First-principles data

Cu1 In1 O3 Se1 Sr2 [#129] by r2SCAN+D3(BJ) (remark: doubtful: it includes the strain energy of another functional's geometry) -> heat of formation -2.10 eV per atom
O3 P2 [#43] by PBEsol -> minimum optical phonon frequency ω_min at the Γ point (imaginary modes negative) 50.98 cm-1, mean electronic dielectric constant ε∞ 2.825, direction-averaged n(0) 1.681